Computed values

## CaCdF4 [Pmmn]
PBE results
formation enthalpy: -3.10 eV/atom

## TiVSiGe [Cm]
TPSS results
remark: doubtful: it includes the strain energy of another functional's geometry
formation enthalpy: -0.41 eV/atom

## Sr3CaSi8 (strontium calcium silicide) [C222]
r2SCAN results
formation enthalpy: -0.40 eV/atom

## InAl2Ga3N6 (indium aluminum gallium nitride) [P1]
PET-MAD-S 1.6+D3(BJ) (machine-learned potential) results
formation enthalpy: -0.93 eV/atom

## InGaSSe [R3m]
PBEsol+D3(BJ) results
formation enthalpy: -0.52 eV/atom

## Si2GeS6 [C2]
PET-OMAD-S+D3(BJ) (machine-learned potential) results
formation enthalpy: -0.58 eV/atom

## Ni4SiGe3 [P2_1/m]
r2SCAN results
formation enthalpy: -0.31 eV/atom

## intermetallic AgCuNiSn [Pmn2_1]
MACE-MPA-0 (machine-learned potential) results
formation enthalpy: 0.01 eV/atom

## LiFeP (lithium iron phosphide) [P4/nmm]
PBE results
remark: doubtful: it includes the strain energy of another functional's geometry
formation enthalpy: -0.67 eV/atom

## InGaSe2 (indium gallium selenide) [P-3m1], freestanding sheet, 1 ML
r2SCAN+rVV10 results
remark: doubtful: it includes the strain energy of another functional's geometry
formation enthalpy: -0.59 eV/atom

## Ca6N2BiSb [Fm-3m]
PBEsol results
remark: doubtful: it includes the strain energy of another functional's geometry
formation enthalpy: -1.15 eV/atom

## MgCdZnO3 (magnesium cadmium zinc oxide) [P3m1]
MACE-MPA-0 (machine-learned potential) results
formation enthalpy: -1.77 eV/atom

## Nb2AsP [Imm2]
PBE results
formation enthalpy: -0.87 eV/atom

## Mg2Cd4SeTe5 [Cm]
PBEsol results
formation enthalpy: -0.55 eV/atom

## Nb6AlAu [Pm-3]
SCAN results
remark: doubtful: it includes the strain energy of another functional's geometry
formation enthalpy: -0.25 eV/atom

## Ti4N4SO [Cm]
r2SCAN results
formation enthalpy: -1.75 eV/atom

## LiAlS2 (lithium aluminum sulfide) [R3m]
PBE+D3(BJ) results
remark: doubtful: it includes the strain energy of another functional's geometry
formation enthalpy: -1.25 eV/atom

## SrBi2O6 (strontium bismuth oxide) [P-31m]
PBEsol results
formation enthalpy: -1.46 eV/atom

## InGaS2 [P63mc]
LDA results
formation enthalpy: -0.67 eV/atom

## MgSiO3 [Imm2]
WC results
formation enthalpy: -2.69 eV/atom
experiment: MgSiO3 (enstatite, Pbca): formation enthalpy = -1545 kJ/mol (298 K)

## Al3As2Sb [Imm2]
PBEsol results
formation enthalpy: -0.31 eV/atom

## W2Mo2TeS3Se4 [Pm]
revTPSS results
remark: doubtful: it includes the strain energy of another functional's geometry
formation enthalpy: -0.65 eV/atom

## NbWS2Se2 [P-6m2]
PBE results
remark: doubtful: it includes the strain energy of another functional's geometry
formation enthalpy: -0.80 eV/atom

## InGa2Al3As5P [Cm]
r2SCAN results
formation enthalpy: -0.52 eV/atom